First-principles data

compound & system & method & remark & lower limit of log10 of the uptake-rate ratio Ru(0001)/SiOCH at 150 °C & lower limit of log10 of the uptake-rate ratio Ru(0001)/SiOCH at 250 °C & lower limit of log10 of the uptake-rate ratio Ru(0001)/SiOCH at 350 °C & upper end of the range of log10(rate on Ru(0001) / rate on SiOCH) for uptake at 150 °C & upper end of the range of log10(rate on Ru(0001) / rate on SiOCH) for uptake at 250 °C & upper end of the range of log10(rate on Ru(0001) / rate on SiOCH) for uptake at 350 °C \\
\hline
Ru(0001) (bare) versus SiOCH, represented by methylated amorphous SiO$_{2}$ with 2.8 Si–CH$_{3}$ and 1.4 OH per nm² & initial uptake of (1-ethyl-1,4-cyclohexadiene)(ethylbenzene)ruthenium after the inhibitor acetylacetone (enol) (100 Pa; a full layer wherever it stays), gas-phase precursor at a pressure of 10 Pa & transition-state theory on rev-vdW-DF2//r2SCAN+rVV10 (no better than guessing on published processes) & this method missed its lab check on sticking probabilities; first steps on ideal surfaces, not a film's selectivity; one patch of a glass that a learned potential made; the limits are for a further step that takes 1 s or no time; the slab may have a lower form; this approach missed its lab check on selectivity; uptake on Ru(0001) is rough; uptake on SiOCH may be too low & -13.2 & -10.2 & -8.2 & -10.6 & -5.6 & -2.8 \\